Simulation summary

Compound	Space group	Theory	Formation energy [eV/atom]
F₄HgSr	Cmcm, orthorhombic	PET-MAD-S 1.6 (machine-learned potential)	-2.8
Ir₂LaSn₂	I4/mmm, tetragonal	DFT-r2SCAN	-0.6